When gaseous PI3 is calculated with PBE0-D3(BJ), the P-I internuclear separation (center-ligand) is 2.448 Å, the IAO partial charge of the central P atom is 0.19 e and the QTAIM charge on the central P is 0.40 e.